Computed values

1. TiWAs2 (titanium tungsten arsenide) (Imm2), +1% (010) biaxial strain: rSCAN energy relative to the unstrained cell 2.347 meV/atom, mean in-plane stress, positive in tension 2.565 GPa
2. TiV2NbSi8 (Pmm2), -2% biaxial strain in the (001) plane: r²SCAN (remark: doubtful) energy relative to the unstrained cell 13.04 meV/atom
3. MnFeCoNi (P2/m), -0.75% biaxial strain in the (001) plane: MEAM (force field) energy relative to the unstrained cell 1.367 meV/atom, mean in-plane stress, positive in tension -2.596 GPa
4. Ge2N2O (Cmc2_1), +1% (001) biaxial strain: GGA-PBE energy relative to the unstrained cell 1.698 meV/atom, mean in-plane stress, positive in tension 1.902 GPa
5. CaPd2Ge2 (calcium palladium germanide) (I4/mmm), -1.5% (001) biaxial strain: PET-OMAD-S (machine-learned potential) energy relative to the unstrained cell 2.806 meV/atom, mean in-plane stress, positive in tension -1.520 GPa
6. CsRbI8 (Pc), +2% biaxial strain in the (001) plane, other dimensions held: GGA-PBE energy relative to the unstrained cell 1.051 meV/atom, mean in-plane stress, positive in tension 0.161 GPa
7. ordered Sn0.2Si0.3Ge0.5 (Cm), +2.4% (100) biaxial strain: PET-OMAD-S (machine-learned potential) energy relative to the unstrained cell 10.46 meV/atom, mean in-plane stress, positive in tension 2.846 GPa
8. WTiO4 (tungsten titanium oxide) (Cmmm), +2% biaxial (010) strain at constant perpendicular cell length: PET-OMat-S (machine-learned potential) (remark: doubtful: it relaxed to a cell whose proportions differ from the given one's by over 8%) energy relative to the unstrained cell 14.77 meV/atom, mean in-plane stress, positive in tension 9.798 GPa
9. ordered Zr0.5Ti0.5O2 (Cm), uniaxial strain ε = -1.6% along [010]: GGA-PBEsol energy relative to the unstrained cell 2.097 meV/atom, uniaxial stress, positive in tension -2.885 GPa
10. In2Ga3AlN6 (indium gallium aluminum nitride) (Cm), +3% (001) biaxial strain: GFN1-xTB (tight binding) energy relative to the unstrained cell 11.08 meV/atom, mean in-plane stress, positive in tension 4.048 GPa
11. WSSe, nanosheet, ε_biax = +1% in plane: GGA-PBE energy relative to the unstrained cell 2.724 meV/atom, mean in-plane stress, positive in tension 1.529 N/m
12. BaTiO3 (barium titanium oxide) (Amm2), +3.6% biaxial (001) strain at constant perpendicular cell length: LDA energy relative to the unstrained cell 37.31 meV/atom, mean in-plane stress, positive in tension 12.21 GPa
13. ScPb2TaO6 (scandium lead tantalum oxide) (Amm2), +1% (001) biaxial strain: r²SCAN energy relative to the unstrained cell 2.331 meV/atom, mean in-plane stress, positive in tension 2.666 GPa
14. LuGaO3 (lutetium gallium oxide) (P6_3/mmc), strained +0.75% in shear between [0001] and [11-20]: SevenNet-l3i5 (machine-learned potential) energy relative to the unstrained cell 0.225 meV/atom, shear stress 0.791 GPa
15. SnMoS2Se2 (P-6m2), +2% (0001) biaxial strain: rev-vdW-DF2 energy relative to the unstrained cell 9.849 meV/atom, mean in-plane stress, positive in tension 3.677 GPa
16. YLuAl2O6 (yttrium lutetium aluminum oxide) (P-3m1), +1.6% biaxial (0001) strain at constant perpendicular cell length: GGA-PBE (remark: doubtful) energy relative to the unstrained cell 6.346 meV/atom
17. TiVO4 (Cmmm), -0.75% biaxial strain in the (100) plane: PET-OMat-S (machine-learned potential) energy relative to the unstrained cell 2.013 meV/atom, mean in-plane stress, positive in tension -4.184 GPa
18. MnSeTe (P21/c), +1.2% uniaxial strain along [001]: PET-OMat-S (machine-learned potential) energy relative to the unstrained cell 1.310 meV/atom, uniaxial stress, positive in tension 1.715 GPa
19. paraguanajuatite (Bi2Se3), +2% biaxial (0001) strain at constant perpendicular cell length: optB88-vdW energy relative to the unstrained cell 7.503 meV/atom, mean in-plane stress, positive in tension 1.884 GPa
20. Au-Pd-Sn compound Au5Pd3Sn8 (P-3m1), +1.5% biaxial (0001) strain at constant perpendicular cell length: PET-MAD-S 1.6 (machine-learned potential) energy relative to the unstrained cell 5.591 meV/atom, mean in-plane stress, positive in tension 2.632 GPa
21. Ru-Cu-Al compound RuCu2Al6 (I4/mmm), +3% biaxial (001) strain at constant perpendicular cell length: GGA-PBEsol (remark: doubtful) energy relative to the unstrained cell 19.99 meV/atom
22. Ti4CN (I-4m2), +1% biaxial (001) strain at constant perpendicular cell length: GFN1-xTB (tight binding) energy relative to the unstrained cell 3.882 meV/atom, mean in-plane stress, positive in tension 4.452 GPa
23. ordered Ge0.2Si0.8 (C2/m), uniaxial strain ε = +1% along [010]: Tersoff (force field) energy relative to the unstrained cell 0.917 meV/atom, uniaxial stress, positive in tension 1.429 GPa
24. rock-salt HfN, -0.8% (001) biaxial strain: PET-OMat-S (machine-learned potential) energy relative to the unstrained cell 2.769 meV/atom, mean in-plane stress, positive in tension -4.874 GPa
25. Ti2S3O (Amm2), uniaxial strain ε = -1.6% along [010]: PET-OMat-S (machine-learned potential) energy relative to the unstrained cell 2.619 meV/atom, uniaxial stress, positive in tension -3.165 GPa
26. ordered Si0.5Ge0.5O2 (Cmmm), +3% [001] uniaxial strain, lateral dimensions fixed: rigid-ion Morse (force field) energy relative to the unstrained cell 13.14 meV/atom, uniaxial stress, positive in tension 15.13 GPa
27. BiSbTe3, sheet, +0.5% biaxial strain in its plane: PBEsol+D3(BJ) energy relative to the unstrained cell 0.332 meV/atom, mean in-plane stress, positive in tension 0.380 N/m
28. Pb2SeTe (P4mm), +1% uniaxial strain along [001]: GFN1-xTB (tight binding) energy relative to the unstrained cell 0.377 meV/atom, uniaxial stress, positive in tension 0.394 GPa
29. ordered Ge0.1Si0.9 (R3m), uniaxial strain ε = -1% along [1-100]: Tersoff (force field) energy relative to the unstrained cell 0.884 meV/atom, uniaxial stress, positive in tension -1.392 GPa
30. ScInAl2O6 (R3), -3% biaxial strain in the (0001) plane: PET-OMAD-S (machine-learned potential) energy relative to the unstrained cell 27.08 meV/atom, mean in-plane stress, positive in tension -15.02 GPa
31. LaYH6O6 (P-6), +2.4% (0001) biaxial strain: PET-OMat-S (machine-learned potential) energy relative to the unstrained cell 2.884 meV/atom, mean in-plane stress, positive in tension 1.887 GPa
32. wurtzite GaN, +0.75% (0001) biaxial strain: GFN1-xTB (tight binding) energy relative to the unstrained cell 0.971 meV/atom, mean in-plane stress, positive in tension 1.581 GPa